DFT results

C8H8N2O4 (space group P-1) was studied in r²SCAN+rVV10 shifted to the HSE06 gap, where its calculated onset above band gap equals 0.02 eV, its onset of direct absorption at 10 per μm equals 3.03 eV, its direct absorption at 589 nm equals 0.00 per μm and its efficiency of an ideal solar cell 0.5 μm thick by direct absorption equals 4.3 %.